Relaxed structures from a DFT study of AlI4 adsorbed on Al/Cu-terminated θ-CuAl2(101)

They can include metastable forms and reference structures, such as a clean host or a free molecule. Learned potentials proposed many of the starting structures, and made any amorphous part.

A slab (Al49Cu24I4), relaxed in rev-vdW-DF2 with the first 30 atoms held:
77
Lattice="12.0884 0 0 -3.0221 11.6434 0 0 0 25" pbc="T T F"
Al 3.979 2.763 6
Al 10.023 2.763 6
Al 0.957 6.644 6
Al 7.001 6.644 6
Al -2.065 10.525 6
Al 3.979 10.525 6
Cu 0 1.254 6.348
Cu 6.044 1.254 6.348
Cu 3.022 5.135 6.348
Cu 9.066 5.135 6.348
Cu 0 9.016 6.348
Cu 6.044 9.016 6.348
Al 0.957 3.626 6.696
Al 7.001 3.626 6.696
Al 3.979 7.507 6.696
Al 10.023 7.507 6.696
Al 0.957 11.388 6.696
Al 7.001 11.388 6.696
Al 2.065 1.235 7.896
Al 8.11 1.235 7.896
Al -0.957 5.116 7.896
Al 5.088 5.116 7.896
Al 2.065 8.997 7.896
Al 8.11 8.997 7.896
Cu 3.022 3.607 8.244
Cu 9.066 3.607 8.244
Cu 0 7.488 8.244
Cu 6.044 7.488 8.244
Cu 3.022 11.369 8.244
Cu 9.066 11.369 8.244
Al 5.065 2.08 8.592
Al 11.097 2.063 8.594
Al 2.045 5.955 8.605
Al 8.066 5.956 8.592
Al -0.983 9.84 8.583
Al 5.076 9.862 8.586
Al 0.939 3.58 9.705
Al 10.025 7.447 9.744
Al 3.96 7.502 9.67
Al 0.966 11.327 9.721
Al 7.016 3.559 9.751
Al 7.014 11.331 9.765
Cu 3.002 9.82 10.137
Cu 9.047 9.802 10.143
Cu 9.049 2.036 10.154
Cu 2.995 2.059 10.171
Cu -0.012 5.933 10.157
Cu 5.999 5.928 10.185
Al 0.935 0.504 10.52
Al 7.029 0.481 10.495
Al 3.963 4.382 10.537
Al 10.037 4.36 10.494
Al 0.951 8.267 10.506
Al 6.986 8.268 10.512
Al 5.065 1.964 11.61
Al 8.095 5.885 11.576
Al 11.082 1.999 11.688
Al 1.989 5.892 11.746
Al -1.019 9.744 11.663
Al 5.02 9.742 11.686
Cu 3.023 0.401 11.97
Cu 9.094 0.405 12.043
Cu -0.009 4.307 12.01
Cu 6.089 4.271 12.03
Cu 2.992 8.23 12.008
Cu 9.075 8.188 12.032
Al 4.666 6.54 12.213
Al 1.699 2.619 12.302
Al -1.367 6.413 12.33
Al 1.657 10.311 12.34
Al 7.718 2.468 12.363
Al 7.71 10.272 12.352
I 5.617 5.633 14.737
I 2.983 2.439 14.989
I 1.471 6.372 15.176
Al 3.348 4.846 15.93
I 3.846 4.787 18.371

A slab (Al49Cu24I4), relaxed in rev-vdW-DF2 with the first 30 atoms held:
77
Lattice="12.0884 0 0 -3.0221 11.6434 0 0 0 25" pbc="T T F"
Al 3.979 2.763 6
Al 10.023 2.763 6
Al 0.957 6.644 6
Al 7.001 6.644 6
Al -2.065 10.525 6
Al 3.979 10.525 6
Cu 0 1.254 6.348
Cu 6.044 1.254 6.348
Cu 3.022 5.135 6.348
Cu 9.066 5.135 6.348
Cu 0 9.016 6.348
Cu 6.044 9.016 6.348
Al 0.957 3.626 6.696
Al 7.001 3.626 6.696
Al 3.979 7.507 6.696
Al 10.023 7.507 6.696
Al 0.957 11.388 6.696
Al 7.001 11.388 6.696
Al 2.065 1.235 7.896
Al 8.11 1.235 7.896
Al -0.957 5.116 7.896
Al 5.088 5.116 7.896
Al 2.065 8.997 7.896
Al 8.11 8.997 7.896
Cu 3.022 3.607 8.244
Cu 9.066 3.607 8.244
Cu 0 7.488 8.244
Cu 6.044 7.488 8.244
Cu 3.022 11.369 8.244
Cu 9.066 11.369 8.244
Al 5.078 2.106 8.585
Al 11.105 2.09 8.59
Al 2.031 5.948 8.582
Al 8.085 5.954 8.61
Al -0.971 9.847 8.584
Al 5.058 9.842 8.602
Al 3.925 7.437 9.737
Al 7.01 11.349 9.74
Al 0.945 11.359 9.698
Al 0.962 3.569 9.754
Al 7.01 3.571 9.783
Al 10.035 7.457 9.75
Cu 3.009 2.06 10.148
Cu -0.028 5.933 10.146
Cu 9.078 9.823 10.143
Cu 9.049 2.056 10.16
Cu 6.03 5.925 10.173
Cu 3.009 9.802 10.18
Al 0.96 0.521 10.506
Al 7.021 0.52 10.488
Al 4.013 4.4 10.489
Al 10.037 4.373 10.514
Al 0.985 8.26 10.521
Al 7.071 8.305 10.453
Al 5.062 1.988 11.603
Al 2.082 5.864 11.567
Al 5.094 9.82 11.607
Al 11.091 2.01 11.673
Al 8.102 5.897 11.654
Al -0.963 9.785 11.668
Cu 9.102 0.439 12.04
Cu 3.013 0.479 12.036
Cu 0.028 4.332 12.033
Cu 9.12 8.223 12.033
Cu 6.046 4.343 12.106
Cu 3.065 8.185 12.118
Al 1.717 10.465 12.232
Al 5.262 7.034 12.255
Al 7.837 10.413 12.33
Al 7.711 2.516 12.365
Al 1.676 2.566 12.362
Al -1.317 6.448 12.355
I 4.402 4.429 14.474
I 6.479 7.82 14.841
I 2.297 8.118 14.78
Al 4.293 6.712 15.732
I 4.136 6.497 18.205

A slab (Al49Cu24I4), relaxed in rev-vdW-DF2 with the first 30 atoms held:
77
Lattice="12.0884 0 0 -3.0221 11.6434 0 0 0 25" pbc="T T F"
Al 3.979 2.763 6
Al 10.023 2.763 6
Al 0.957 6.644 6
Al 7.001 6.644 6
Al -2.065 10.525 6
Al 3.979 10.525 6
Cu 0 1.254 6.348
Cu 6.044 1.254 6.348
Cu 3.022 5.135 6.348
Cu 9.066 5.135 6.348
Cu 0 9.016 6.348
Cu 6.044 9.016 6.348
Al 0.957 3.626 6.696
Al 7.001 3.626 6.696
Al 3.979 7.507 6.696
Al 10.023 7.507 6.696
Al 0.957 11.388 6.696
Al 7.001 11.388 6.696
Al 2.065 1.235 7.896
Al 8.11 1.235 7.896
Al -0.957 5.116 7.896
Al 5.088 5.116 7.896
Al 2.065 8.997 7.896
Al 8.11 8.997 7.896
Cu 3.022 3.607 8.244
Cu 9.066 3.607 8.244
Cu 0 7.488 8.244
Cu 6.044 7.488 8.244
Cu 3.022 11.369 8.244
Cu 9.066 11.369 8.244
Al 5.068 2.093 8.585
Al 11.119 2.088 8.592
Al 2.054 5.969 8.59
Al 8.093 5.97 8.594
Al -0.987 9.832 8.596
Al 5.05 9.839 8.611
Al 7.002 3.583 9.739
Al 0.925 11.348 9.707
Al 7.014 11.333 9.741
Al 0.972 3.568 9.754
Al 3.974 7.461 9.783
Al 10.032 7.453 9.764
Cu 3.011 2.049 10.149
Cu 9.061 2.053 10.146
Cu -0.016 5.932 10.145
Cu 6.031 5.941 10.162
Cu 2.983 9.828 10.204
Cu 9.049 9.813 10.158
Al 0.97 0.5 10.513
Al 7.018 0.534 10.489
Al 4.012 4.376 10.486
Al 10.034 4.388 10.509
Al 0.945 8.297 10.501
Al 7.021 8.261 10.514
Al 2.06 5.854 11.572
Al 5.068 9.774 11.626
Al 5.046 2.02 11.661
Al 11.104 2.008 11.663
Al 8.075 5.882 11.665
Al -0.953 9.794 11.681
Cu 3.033 0.447 12.035
Cu 9.105 0.447 12.026
Cu 0.033 4.325 12.03
Cu 6.06 4.317 12.036
Cu 9.103 8.206 12.042
Cu 2.993 8.205 12.081
Al 7.782 2.626 12.314
Al 1.681 2.545 12.359
Al -1.341 6.421 12.354
Al 4.72 6.426 12.368
Al 7.733 10.315 12.359
Al 1.986 10.732 12.364
I 1.683 8.153 14.534
I 3.696 11.577 14.792
I 5.885 7.973 15.132
Al 3.733 9.183 15.83
I 3.319 9.182 18.284

A slab (Al49Cu24I4), relaxed in rev-vdW-DF2 with the first 30 atoms held:
77
Lattice="12.0884 0 0 -3.0221 11.6434 0 0 0 25" pbc="T T F"
Al 3.979 2.763 6
Al 10.023 2.763 6
Al 0.957 6.644 6
Al 7.001 6.644 6
Al -2.065 10.525 6
Al 3.979 10.525 6
Cu 0 1.254 6.348
Cu 6.044 1.254 6.348
Cu 3.022 5.135 6.348
Cu 9.066 5.135 6.348
Cu 0 9.016 6.348
Cu 6.044 9.016 6.348
Al 0.957 3.626 6.696
Al 7.001 3.626 6.696
Al 3.979 7.507 6.696
Al 10.023 7.507 6.696
Al 0.957 11.388 6.696
Al 7.001 11.388 6.696
Al 2.065 1.235 7.896
Al 8.11 1.235 7.896
Al -0.957 5.116 7.896
Al 5.088 5.116 7.896
Al 2.065 8.997 7.896
Al 8.11 8.997 7.896
Cu 3.022 3.607 8.244
Cu 9.066 3.607 8.244
Cu 0 7.488 8.244
Cu 6.044 7.488 8.244
Cu 3.022 11.369 8.244
Cu 9.066 11.369 8.244
Al 5.056 2.081 8.587
Al 11.106 2.086 8.572
Al 2.026 5.951 8.591
Al 8.101 5.959 8.621
Al 5.052 9.834 8.58
Al -0.982 9.857 8.573
Al 0.975 3.547 9.72
Al 7.006 3.56 9.748
Al 3.981 7.444 9.745
Al 10.022 7.513 9.699
Al 6.972 11.365 9.671
Al 0.968 11.334 9.751
Cu 2.998 2.034 10.145
Cu 9.039 2.04 10.145
Cu 3.005 9.8 10.142
Cu -0.04 5.919 10.174
Cu 6.03 5.928 10.163
Cu 9.029 9.821 10.171
Al 0.949 0.503 10.502
Al 6.983 0.499 10.495
Al 10.006 4.342 10.512
Al 3.978 4.362 10.493
Al 0.978 8.238 10.504
Al 7 8.261 10.524
Al -0.951 9.78 11.547
Al 2.033 5.864 11.602
Al 11.059 1.938 11.67
Al 5.017 1.984 11.667
Al 8.043 5.88 11.696
Al 5.018 9.766 11.672
Cu 3.047 0.413 12.031
Cu 9.005 0.453 12.034
Cu 0.041 4.226 11.964
Cu 6.031 4.289 12.011
Cu 3.037 8.184 12.031
Cu 9.081 8.236 12.082
Al -1.401 6.415 12.196
Al 7.662 10.425 12.192
Al 7.663 2.509 12.347
Al 4.664 6.396 12.326
Al 1.682 10.285 12.343
Al 1.654 2.457 12.365
I 9.133 9.294 14.739
I -0.603 5.895 14.813
I 7.321 5.583 15.181
Al 9.312 6.958 15.936
I 9.729 7.227 18.377

A slab (Al49Cu24I4), relaxed in rev-vdW-DF2 with the first 30 atoms held:
77
Lattice="12.0884 0 0 -3.0221 11.6434 0 0 0 25" pbc="T T F"
Al 3.979 2.763 6
Al 10.023 2.763 6
Al 0.957 6.644 6
Al 7.001 6.644 6
Al -2.065 10.525 6
Al 3.979 10.525 6
Cu 0 1.254 6.348
Cu 6.044 1.254 6.348
Cu 3.022 5.135 6.348
Cu 9.066 5.135 6.348
Cu 0 9.016 6.348
Cu 6.044 9.016 6.348
Al 0.957 3.626 6.696
Al 7.001 3.626 6.696
Al 3.979 7.507 6.696
Al 10.023 7.507 6.696
Al 0.957 11.388 6.696
Al 7.001 11.388 6.696
Al 2.065 1.235 7.896
Al 8.11 1.235 7.896
Al -0.957 5.116 7.896
Al 5.088 5.116 7.896
Al 2.065 8.997 7.896
Al 8.11 8.997 7.896
Cu 3.022 3.607 8.244
Cu 9.066 3.607 8.244
Cu 0 7.488 8.244
Cu 6.044 7.488 8.244
Cu 3.022 11.369 8.244
Cu 9.066 11.369 8.244
Al 5.048 2.07 8.591
Al 11.123 2.078 8.622
Al 2.04 5.976 8.573
Al 8.074 5.953 8.58
Al -0.982 9.848 8.572
Al 5.057 9.844 8.587
Al 0.956 3.632 9.699
Al 7.003 3.563 9.744
Al 9.994 7.484 9.672
Al 0.975 11.309 9.72
Al 7.007 11.323 9.748
Al 3.991 7.452 9.751
Cu 6.027 5.919 10.142
Cu 2.999 9.796 10.145
Cu 9.039 9.802 10.145
Cu 2.982 2.038 10.173
Cu 9.053 2.047 10.164
Cu -0.036 5.939 10.171
Al 0.939 0.461 10.512
Al 7 0.48 10.492
Al 4 4.357 10.504
Al 10.023 4.379 10.524
Al 0.95 8.265 10.502
Al 6.983 8.261 10.496
Al 2.072 5.899 11.546
Al 5.055 1.983 11.601
Al 11.065 1.999 11.698
Al 8.041 5.885 11.672
Al -1.029 9.7 11.669
Al 5.017 9.746 11.667
Cu 3.064 0.344 11.963
Cu 9.053 0.407 12.011
Cu 6.059 4.303 12.031
Cu 3.048 8.176 12.031
Cu 9.006 8.215 12.034
Cu 0.017 4.355 12.082
Al 1.62 2.532 12.196
Al -1.404 6.542 12.193
Al 7.685 2.515 12.325
Al 4.704 6.403 12.342
Al 7.664 10.271 12.347
Al 1.654 10.219 12.365
I 0.094 5.421 14.74
I 2.406 1.994 14.816
I 10.326 1.733 15.17
Al 0.244 3.083 15.934
I 0.658 3.339 18.377
